{"formula": "Al2FeS4", "sg": "I-42m", "xc": "r²SCAN", "theoretical least direct gap [eV]": 1.07}
{"formula": "Ca2ZnMoO6", "sg": "R3", "xc": "r²SCAN", "theoretical least direct gap [eV]": 2.80}
{"formula": "C11H15BO3", "sg": "P-1", "xc": "HSE", "theoretical least direct gap [eV]": 4.50, "theoretical band gap with spin-orbit coupling [eV]": 4.41}
{"formula": "NNa3O3W", "sg": "Pmn21", "xc": "HSE", "theoretical least direct gap [eV]": 4.89, "theoretical band gap with spin-orbit coupling [eV]": 4.69, "theoretical least direct gap with spin-orbit coupling [eV]": 4.87}